Computed values

joint attack of HF and H₃O⁺ in water cleaving the Si-O bond in Si(C₂H₅)(CH₃)₂-OSiH₃, a cluster representing a silylated oxide or low-k film, explicit solvation by 3 extra waters, 1 molar etchant in preassociated form, direct channel, not via an adduct by ωB97M-V/SMD//B3LYP-D4 (remark: this method missed its lab check) -> electronic energy of the reactant complex relative to the separated reactants -39.7 kJ/mol, electronic energy of the transition state relative to the separated reactants (Si-F forms, Si-O breaks and 3 H transfers) 19.1 kJ/mol, electronic energy of the product complex relative to the separated reactants -54.8 kJ/mol